First-principles data

beta-tridymite SiO2 (space group P63/mmc), electrons / HSE06 with spin–orbit coupling / Seebeck coefficient at 600 K and a carrier concentration of 1e+18 cm⁻³: -521 μV/K / Seebeck coefficient at 600 K and a carrier concentration of 1e+19 cm⁻³: -325 μV/K / Seebeck coefficient at 600 K and a carrier concentration of 1e+20 cm⁻³: -143 μV/K
monoclinic SrCuInS₃ (space group P2₁/m), conduction electrons / HSE06 with spin–orbit coupling / Seebeck coefficient at 600 K and a carrier concentration of 1e+18 cm⁻³: -430 μV/K / Seebeck coefficient at 600 K and a carrier concentration of 1e+19 cm⁻³: -243 μV/K / Seebeck coefficient at 600 K and a carrier concentration of 1e+20 cm⁻³: -118 μV/K / Seebeck coefficient at 600 K and a carrier concentration of 1e+21 cm⁻³: -83 μV/K
orthorhombic BaH₂TeO₂F₄ (space group Pmn2₁), conduction electrons / r2SCAN with spin–orbit coupling (remark: The electrons are so heavy that they may hop rather than move in bands, which the calculation assumes) / Seebeck coefficient at 600 K and a carrier concentration of 1e+18 cm⁻³: -803 μV/K / Seebeck coefficient at 600 K and a carrier concentration of 1e+19 cm⁻³: -604 μV/K / Seebeck coefficient at 600 K and a carrier concentration of 1e+20 cm⁻³: -406 μV/K / Seebeck coefficient at 600 K and a carrier concentration of 1e+21 cm⁻³: -204 μV/K
Mg2TiO4 (space group P4122), holes / HSE06 with spin–orbit coupling / Seebeck coefficient at 600 K and a carrier concentration of 1e+18 cm⁻³: 832 μV/K / Seebeck coefficient at 600 K and a carrier concentration of 1e+19 cm⁻³: 633 μV/K / Seebeck coefficient at 600 K and a carrier concentration of 1e+20 cm⁻³: 435 μV/K / Seebeck coefficient at 600 K and a carrier concentration of 1e+21 cm⁻³: 238 μV/K